{"compound": "rubidium potassium protactinium sulfide (Rb2KPaS4)", "space_group": "#10", "method": "r²SCAN+rVV10 shifted to the HSE06 gap", "n (λ = 589 nm, E at 53° to a)": 2.03, "refractive index at 589 nm for light polarized along b": 2.22, "n at 589 nm along the indicatrix axis 35° from the crystallographic c axis": 2.27}